Computed values

- Si dangling bond back-bonded to two Si and one O near the HfO2/Si(001) interface, 0.6 Å into the Si from interface 2, the lower (001) face of Si against HfO2, total charge 0, reaction: among the atoms of Si• + HF, a step that breaks Hf-F and O-Hf and forms Si-F: LC-ωPBE (remark: one path at one site in one model; a more direct path may be much lower; not checked against measurements) ETS − E(DB⁰) − E(HF, gas) 0.07 eV
- threefold-coordinated Ge atom with one dangling bond and three Ge neighbours, near the interface between SiO2 and Ge(001), 1.1 Å into the Ge from interface 2, total charge 0, reaction: Ge• + HF → Ge-F + H: r2SCAN meta-GGA (remark: one path at one site in one model; a route with other bond changes is lower; not checked against measurements) ETS − E(DB⁰) − E(HF, gas) 1.78 eV